[PBEsol (partly with r2SCAN force constants) + T-matrix and Boltzmann transport] BN (space group F-43m), Ru on B's site, charge +1, no free-carrier scattering, 1e20 defects/cm³ (remark: the same calculation in r2SCAN missed its lab check on dopants that give free carriers; from a small supercell, whose images affect the defect strongly): lattice thermal conductivity at 300 K with defect scattering from the mass difference only = 343 W/m·K
[ωB97M-V//ωB97X-D3(BJ)] gas-phase dissociation GeH2(SMe2)⁺ → GeH2 + Me2S⁺ (remark: not checked against measurements): ΔE_diss(0 K) = 2.26 eV
[ωB97M-V//r2SCAN+rVV10] SiH4 adsorbed on Ge(100)-(2×1), with one OH and one H on each dimer, and every OH on the same side of the row, coverage 0.78 per nm², intact (remark: not checked against measurements): adsorption energy (negative if bound) = -0.35 eV
[optB88-vdW//rev-vdW-DF2] the reaction CH3C(CH)CHC(CH3)CH2O* → CH3C(C)CHC(CH3)CH2O* + H* on Ru(10-11) (remark: not checked against measurements): reaction energy with each species adsorbed separately = -0.44 eV
[r2SCAN+rVV10] In-doped layered hexagonal Al0.83Sc0.17N (12.5% of cation sites, layers held flat), zero stress, one Al34Sc8In6N48 special quasirandom structure (SQS): effective CN of N = 4.4, average bond length of N = 2.003 angstrom
[LAK on r2SCAN geometries] low-density a-InGaZnO4 model with ρ = 5.24 g·cm⁻³, O atom (bonded to 1 In, 1 Ga and 1 Zn at 1.84 to 2.08 Å) (the lower in coupling of 2 such), melt-quench model no. 5, without defects (remark: such values missed their lab check; a learned potential made the glass; the sign means little, as η is near 1): electric quadrupole coupling constant C_Q of the O-17 nucleus = -4.37 MHz
[scalar-relativistic r2SCAN] isolated neutral K–Ge atom pair, lowest electronic state found, unrestricted calculation: mean-square total spin ⟨S²⟩ at a distance of 1.1 Å = 0.76, mean-square total spin ⟨S²⟩ at a distance of 1.2 Å = 0.76, mean-square total spin ⟨S²⟩ at a distance of 1.3 Å = 0.76, mean-square total spin ⟨S²⟩ at a distance of 1.4 Å = 0.76, mean-square total spin ⟨S²⟩ at a distance of 1.5 Å = 0.76, mean-square total spin ⟨S²⟩ at a distance of 1.6 Å = 0.76
[r2SCAN+rVV10//rev-vdW-DF2] the reaction cyclo[CH(O)CH2CH2CHCHCH]* → cyclo[CH(O)CH2CHCHCHCH]* + H* on Rh(111) (remark: not checked against measurements; the slab's lower magnetic state isn't used): reaction energy with each species adsorbed separately = -0.26 eV
[HSE06-D3//r2SCAN+rVV10] SiH2(NHtBu)2 adsorbed on chlorinated monoclinic HfO2(-111), with 2.3 terminal Cl and 6.9 bridging Cl per nm², associative (non-dissociative) adsorption at 0.76 nm⁻² (remark: not checked against measurements): adsorption energy (negative if bound) = -0.86 eV
[r2SCAN+rVV10] one Cr atom on substrate-free monolayer 1H-MoTe2 with an isolated O_Te point defect in the top Te sublayer, at the site where it settles coming from above: Bader partial charge of chromium = 0.77 e, Hirshfeld spin population of Cr, N↑ − N↓ = 4.49 μ_B, spin moment of the whole cell (N↑ − N↓) = 6 μ_B, shortest Cr-O distance = 1.96 angstrom, shortest Cr-Te distance = 2.89 angstrom, shortest Cr-Mo distance = 2.99 angstrom
[optB88-vdW//r2SCAN+rVV10] methyl-functionalized amorphous SiO2 (model of SiOCH) with 2.8 Si-CH3/nm² and 1.4 OH/nm², (benzene)(1,3-cyclohexadiene)ruthenium adsorbed on a full inhibitor layer of bis(dimethylamino)dimethylsilane (bound by SiMe2(NMe2)2 + H* → SiC4H12N* + C2H7N; 0.7 per nm²), surface cell area 1.45 nm² (remark: not checked against measurements; one patch of a glass that a learned potential made; the slab may have a lower form): energy of molecular adsorption, with negative values meaning bound = -0.89 eV
[r2SCAN+rVV10] 5-layer stack of MoS2 in AbA BcB CaC AcA CbC stacking, stacking order: bottom → top, anions: uppercase (remark: not checked against measurements): VBM at Γ relative to the vacuum level above = -5.588 eV, VBM weight on layer 1 from the bottom = 2 %, VBM weight on layer 2 from the bottom = 16 %, VBM weight on layer 3 from the bottom = 36 %, VBM weight on layer 4 from the bottom = 34 %, VBM weight on layer 5 from the bottom = 11 %
[r2SCAN with semicore states] a-InGaZnO (In:Ga:Zn = 2:1:1), O atom (bonded to 4 In at 2.13 to 2.22 Å), melt-quench model no. 4, without defects (remark: such values missed their lab check; a learned potential made the glass): electric quadrupole coupling constant C_Q of the O-17 nucleus = 1.41 MHz
[transition-state theory on rev-vdW-DF2//r2SCAN+rVV10] amorphous Si3N4 with 4.3 NH2 and 4.3 NH per nm², reaction C6H5S* + H2 → PhSH + H* at a full inhibitor layer of benzenethiol (bound by PhSH + NH2* → C6H5S* + NH3; 3.4 per nm²), 1.16 nm² cell, gas at 10 Pa (remark: r2SCAN+rVV10 missed its lab check on layers' densities and losses; its edge-sharing tetrahedra may be unusually reactive; one patch of a glass that a learned potential made; the loss may only thin the layer; the slab has a lower form): log10(net TOF / s⁻¹) at 150 °C, without competing reactions = -22.0, log10(net TOF / s⁻¹) at 250 °C, without competing reactions = -17.2, log10(net TOF / s⁻¹) at 350 °C, without competing reactions = -14.0, log10(net TOF / s⁻¹) at 450 °C, without competing reactions = -11.7
[PBEsol on r2SCAN geometries] the midpoint of the slip by 1/2[1-11] on (110) in a random bcc W0.917Ru0.083 alloy, without segregation (remark: not checked against measurements): generalized stacking fault energy per unit area = 1492 mJ/m²
[r²SCAN] InP (F-43m) with Cd on 6.25% of the In sites (1.2×10²¹ cm⁻³), periodic array of neutral dopants, at the undoped r2SCAN+rVV10 lattice, site symmetry -43m (remark: not checked against measurements): mean bond distance between the cadmium atom and its first neighbours = 2.546 angstrom, displacement of the Cd atom from its ideal lattice site = 0.00 angstrom, average bond length of the replaced host atom before doping = 2.549 angstrom
[r2SCAN+rVV10] a free-standing (100) film of 6 cation layers cut from θ (C2/m) Al2O3, indexed on a 11.8 × 2.9 × 5.6 Å cell, 2×1 cell, with 3 H2O taken up on each face per 33 Å² cell (remark: not checked against measurements): effective CN in cation plane 1, numbered from the surface inward and averaged over both faces = 4.8, effective CN in cation plane 2, numbered from the surface inward and averaged over both faces = 4.9, effective CN in cation plane 3, numbered from the surface inward and averaged over both faces = 4.9
[r2SCAN+rVV10] 4-layer stack of H-MoTe2 in AbA CaC AbA BcB stacking, stacking order: bottom → top, anions: uppercase (remark: not checked against measurements): VBM at Γ relative to the vacuum level above = -5.060 eV, VBM weight on layer 1 from the bottom = 4 %, VBM weight on layer 2 from the bottom = 24 %, VBM weight on layer 3 from the bottom = 50 %, VBM weight on layer 4 from the bottom = 22 %, conduction band edge at a fraction 0.60 of the path from Γ to K with respect to the vacuum level above the slab = -4.037 eV
[r²SCAN] Hf on Ga's site with added H near the interface of amorphous HfO2 on amorphous InGaZnO4, 2.9 Å into the amorphous InGaZnO4 from interface 1 (remark: one site in one model; not checked against measurements): DFT reaction energy of passivation against H2 molecules, EF at mid-gap in amorphous InGaZnO4 (negative values exothermic) = -1.34 eV
[PBE0-D3(BJ)//ωB97X-D3(BJ)] reactant complex of the gas-phase abstraction Ru(EtCp)2 + CH3 → Ru(cyclo[C(CH2CH2)CHCHCHCH])(EtCp) + CH4, doublet spin state (remark: not checked against measurements): enthalpy relative to the separated reactants at 298 K = -4.7 kJ mol⁻¹
[CCSD(T)//ωB97X-D3(BJ)] gas-phase electron-impact dissociative ionization e + TaCl3(OH) → TaCl3⁺ + OH + 2e (remark: not checked against measurements): 0 K thermochemical limit for the reaction = 12.42 eV
[r2SCAN+rVV10] Si(111), with one H on each top Si atom, reaction Si-H* + ZrCl4 → Si-ZrCl3* + HCl (ligand exchange on a hydrogen-ended surface), 1.15 nm² cell: final-state Zr–Si bond length (new bond) = 2.73 angstrom
[PBEsol + defect scattering theory] W (space group #229), substitutional F (F_W) in the off-centre configuration (remark: spin-orbit coupling would change it): dilute-limit defect resistivity per at.% = 14.4 μΩ cm per at.%
[r²SCAN] melt-quenched Ta2N film of about 10 Å thickness between two fcc Cu(111) crystals, energetically lowest of 3 small configurations, bottom layer first, close-packed directions parallel, twinned leads (remark: a learned potential made the glass): mean net Bader charge on interlayer Ta = 1.01 e, mean net Bader charge on interlayer N = -1.74 e